Simulation summary

bare hexagonal La2O3(0001), surface O atom (bonded to H and 3 La; 0.4 Å above the adsorbate-free surface's top heavy atom) beside reacted acetylacetone (enol) (split into C5H7O2 (on La) and H (on O)), coverage 0.83 per nm² / r2SCAN+rVV10 (remark: other products may be lower) / oxygen–hydrogen bond length: 0.96 Å / d_min(O–La): 2.47 Å / distance from O to its farthest bonded La neighbor: 2.62 Å
InP (indium monophosphide), O_P–H_i complex, charge +2, Cs symmetry / PBEsol at r2SCAN's lattice (remark: the structure may be metastable in r2SCAN) / O–H bond length at the defect (64-site supercell, single k-point): 0.987 Å